beta-Si$_{3}$N$_{4}$, titanium-boron pair (TiSi–BSi), net charge -1 e
functional: r²SCAN
remark: such values missed their lab check
Si 2p E$_{B}$(defective) − E$_{B}$(pristine) in the initial-state picture for an atom 3.1 Å from the defect centre: -0.59 eV
Si 2p E$_{B}$(defective) − E$_{B}$(pristine) in the initial-state picture for an atom 3.2 Å from the defect centre: -0.58 eV
Si 2p ΔBE (initial state, defective minus perfect crystal, 2-atom average at 3.4 Å from the defect center): -0.62 eV
N 1s E$_{B}$(defective) − E$_{B}$(pristine) in the initial-state picture for an atom 3.6 Å from the defect centre: -0.70 eV
Si 2p ΔBE (initial state, defective minus perfect crystal, 2-atom average at 4.2 Å from the defect center): -0.61 eV

4H-SiC, vacancy-gallium pair (VC–GaSi), 4H phase, charge state -1, on the C site coordinated by 4 Si at 1.89 Å and the Si site coordinated by 4 C at 1.89 to 1.90 Å
functional: r²SCAN
remark: such values missed their lab check; the frozen core may make Si's shifts 10 to 20% too large
Si 2p E$_{B}$(defective) − E$_{B}$(pristine) in the initial-state picture for an atom 3.3 Å from the defect centre: -0.50 eV
Si 2p E$_{B}$(defective) − E$_{B}$(pristine) in the initial-state picture for an atom 3.7 Å from the defect centre: -0.47 eV

HfSiO4 in I41/amd, Ti on Hf's site next to a vacancy of O, charge 0
functional: r²SCAN
remark: such values missed their lab check; the frozen core may make Si's shifts 10 to 20% too large
Si 2p E$_{B}$(defective) − E$_{B}$(pristine) in the initial-state picture for an atom 1.9 Å from the defect centre: -0.29 eV
Si 2p E$_{B}$(defective) − E$_{B}$(pristine) in the initial-state picture for an atom 3.5 Å from the defect centre: 0.22 eV
Si 2p E$_{B}$(defective) − E$_{B}$(pristine) in the initial-state picture for an atom 4.0 Å from the defect centre: -0.07 eV

Si-I, nickel-sulfur pair (Ni$_\text{i}$–S$_\text{Si}$), net charge +2 e
functional: r²SCAN
remark: such values missed their lab check; one k-point can split like atoms by about 0.3 eV; the frozen core may make Si's shifts 10 to 20% too large
Si 2p E$_{B}$(defective) − E$_{B}$(pristine) in the initial-state picture for an atom 2.2 Å from the defect centre: 1.37 eV
Si 2p E$_{B}$(defective) − E$_{B}$(pristine) in the initial-state picture for an atom 2.3 Å from the defect centre: 1.15 eV
Si 2p E$_{B}$(defective) − E$_{B}$(pristine) in the initial-state picture for an atom 2.8 Å from the defect centre: 1.41 eV
Si 2p E$_{B}$(defective) − E$_{B}$(pristine) in the initial-state picture for an atom 3.1 Å from the defect centre: 0.77 eV
Si 2p E$_{B}$(defective) − E$_{B}$(pristine) in the initial-state picture for an atom 3.2 Å from the defect centre: 0.75 eV
Si 2p E$_{B}$(defective) − E$_{B}$(pristine) in the initial-state picture for an atom 3.3 Å from the defect centre: 1.50 eV

alpha-quartz SiO$_{2}$, potassium-gallium pair (K$_\text{i}$–Ga$_\text{Si}$), net charge 0 e
functional: r²SCAN
remark: such values missed their lab check
Si 2p E$_{B}$(defective) − E$_{B}$(pristine) in the initial-state picture for an atom 4.0 Å from the defect centre: -0.58 eV
Si 2p E$_{B}$(defective) − E$_{B}$(pristine) in the initial-state picture for an atom 4.3 Å from the defect centre: 0.50 eV